crystal, symmetry, functional, remark, heat of formation [eV/atom]
cesium manganese sulfide Cs2MnS2, "Ibam, orthorhombic", DFT-PBE, -, -1.03
strontium ruthenium niobium oxide Sr2RuNbO6, "P4/mmm, tetragonal", MACE-MPA-0 (machine-learned potential), -, -2.48
lead iron fluoride PbFeF4, "I4/mcm, tetragonal", PBE+U, -, -2.59
zirconium nickel phosphide Zr4Ni3P8, "P-4m2, tetragonal", DFT-PBEsol, doubtful: it includes the strain energy of another functional's geometry, -1.08
C8HfSi7, "P3m1, trigonal", DFT-PBE, -, -0.19
CLi4SrTe, "R3m, rhombohedral", PET-MAD-S 1.6 (machine-learned potential), -, -0.30
titanium tantalum niobium nitride TiTaNb2N4, "P4/mmm, tetragonal", DFT-PBE, -, -1.17
C2Ge2PbSi3, "R3m, rhombohedral", r²SCAN+rVV10, doubtful: it includes the strain energy of another functional's geometry, 0.22